Relaxed structures from a DFT study of the gas-phase ligand exchange SiCl3CH3 + Al(CH3)3 → SiCl2(CH3)2 + Al(CH3)2Cl

They can include metastable forms and fragments. Learned potentials proposed many of the starting structures.

The products' complex (1 Al, 4 C, 3 Cl, 12 H and 1 Si atoms, singlet), relaxed in ωB97X-D3(BJ):
21
pbc="F F F"
C 0.348 2.315 1.866
H -0.266 2.844 2.613
H 1.406 2.547 2.057
H 0.076 2.667 0.861
Si 0.051 0.505 2
Cl -0.8 1.423 -1.505
Cl 1.336 -0.454 0.62
Cl 0.733 -0.17 3.811
Al 0.264 -0.439 -1.678
C -0.86 -2.02 -1.516
H -1.388 -2.213 -2.467
H -0.265 -2.92 -1.286
H -1.632 -1.917 -0.737
C -1.663 -0.105 1.728
H -2.318 0.314 2.509
H -2.033 0.214 0.743
H -1.7 -1.202 1.794
C 1.923 -0.36 -2.689
H 1.717 -0.333 -3.773
H 2.563 -1.24 -2.503
H 2.508 0.542 -2.447
